Calculated properties

GGA-PBEsol run on a-SiO2 (4.1 OH/nm²), band of the O-C stretch of CH3 bonded to O (mixed with the antisymmetric Si-O stretch of O bonded to two Si; the lower in wavenumber of 2 such; one mode per cell) at the reacting site after the step O-H* + SiPh(OMe)3 → O-SiPh(OMe)2* + MeOH, in-plane cell area of 1.5 nm² (remark: not checked against measurements; one small patch, and a learned potential made the glass; the product may have lower forms) finished: absolute IR intensity A per cell (E-field perpendicular to the surface) = 0.0 km/mol
GGA-PBEsol run on otherwise H-covered Ge(001)-2×1, with its top layer of Si, band of the Si-H stretch of SiH bonded to two Ge (one mode per cell) at the reacting site after the step Cl* + H* → HCl(g) (with both atoms from the first of two neighbouring top atoms that aren't dimerised (SiH-Cl and SiH-H); each site atom also has an outer H), in-plane cell area of 2.6 nm² (remark: not checked against measurements; the product may have lower forms; rough, from few k-points) finished: IR intensity per cell summed over both in-plane directions = 1.1 km/mol
r2SCAN+rVV10 run on β-Si3N4(0001) surface terminated with 6.0 NH2 and 6.0 NH per nm², band of the rock of CH3 bonded to N (the 3rd highest in wavenumber of 4 such; one mode per cell) at the reacting site after the step N-H* + SiMe2(NMe2)2 → N-SiMe2(NMe2)* + HNMe2, in-plane cell area of 1.5 nm² (remark: not checked against measurements; the product may have lower forms) finished: absolute IR intensity A per cell (E-field perpendicular to the surface) = 0.1 km/mol
rev-vdW-DF2 run on bare silicon (001) surface with a 2×1 reconstruction, band of the antisymmetric Ge-H stretch of GeH3 bonded to Si (2 modes per cell) at the reacting site after the step GeH4(g) → GeH3* + H* (at the two atoms of one dimer (bare Si and bare Si)), in-plane cell area of 2.4 nm² (remark: not checked against measurements; the product may have lower forms) finished: absolute IR intensity A per cell (E-field perpendicular to the surface) = 19 km/mol
r2SCAN+rVV10 run on bare Ru(0001), band of the symmetric Ru-O stretch of O bonded to three Ru (2 modes per cell) at the reacting site after the step O2 → O* + O* (O2 dissociates at its O-O bond), 1.0 nm² cell (remark: not checked against measurements; the product may have lower forms) finished: absolute IR intensity A per cell (E-field perpendicular to the surface) = 7.8 km/mol
r2SCAN+rVV10 run on (0001)-oriented α-Al2O3 with a hydroxylated surface (15.3 bridging OH sites/nm²), band of the bend of OH bonded to two Al and Hf (the lower in wavenumber of 2 such; 2 modes per cell) at the reacting site after the step O-HfCl3* + H2O → O-HfCl2(OH)* + HCl (earlier: HfCl4 binds at O-H and loses Cl as HCl), in-plane cell area of 1.4 nm² (remark: not checked against measurements; the product may have lower forms; less sure, as it couples to atoms that were held) finished: absolute IR intensity A per cell (E-field perpendicular to the surface) = 9.1 km/mol
r2SCAN+rVV10 run on hydroxylated (-111) face of monoclinic-phase HfO2 with singly coordinated OH at 2.3 nm⁻² and bridging OH at 2.3 nm⁻², band of the bend of OH bonded to two Hf (the 2nd highest in wavenumber of 3 such; one mode per cell) at the reacting site after the step O-H* + MoO2Cl2 → O-MoO2Cl* + HCl, in-plane cell area of 1.3 nm² (remark: not checked against measurements; the product may have lower forms) finished: absolute IR intensity A per cell (E-field perpendicular to the surface) = 6.3 km/mol
rev-vdW-DF2 run on bare Mo(110) surface, band of the scissor of CH2 bonded to C and S (one mode per cell) at the reacting site after the step EtSH → SEt* + H* (EtSH dissociates at a bond to H), in-plane cell area of 1.1 nm² (remark: not checked against measurements; the product may have lower forms) finished: absolute IR intensity A per cell (E-field perpendicular to the surface) = 0.8 km/mol
r2SCAN+rVV10 run on NH2/H-terminated GaN(10-10) (one NH2 on each surface Ga, one H on each surface N), band of the N-H stretch of weakly hydrogen-bonded NH bonded to three Ga (6 modes per cell), in-plane cell area of 1.0 nm² (remark: not checked against measurements) finished: absolute IR intensity A per cell (E-field perpendicular to the surface) = 51 km/mol
GGA-PBEsol run on AlN(0001), with NH2 on three in four of the top Al atoms and NH3 on the rest, band of the rock of NH2 bonded to Al (mixed with the wag of NH2 bonded to Al; rock of NH3 bonded to Al; the highest in wavenumber of 3 such; 5 modes per cell), 1.0 nm² cell (remark: not checked against measurements; the slab has an unscreened polarization field) finished: absolute IR intensity A per cell (E-field perpendicular to the surface) = 26 km/mol
GGA-PBEsol run on hydroxylated MgO(111), with 13.1 bridging OH per nm², band of the O-H stretch of weakly hydrogen-bonded OH bonded to Hf and three Mg (2 modes per cell) at the reacting site after the step O-H* + HfCl4 → O-HfCl3* + HCl, in-plane cell area of 0.9 nm² (remark: not checked against measurements; the product may have lower forms; rough, from few k-points) finished: IR intensity per cell summed over both in-plane directions = 83 km/mol
GGA-PBEsol run on OH-terminated monoclinic ZrO2(-111) (4.5 bridging OH nm⁻²), band of the O-H stretch of OH bonded to two Zr (the higher in wavenumber of 2 such; one mode per cell) at the reacting site after the step O-H* + MoO2Cl2 → O-MoO2Cl* + HCl, in-plane cell area of 1.3 nm² (remark: not checked against measurements; the product may have lower forms) finished: absolute IR intensity A per cell (E-field perpendicular to the surface) = 20 km/mol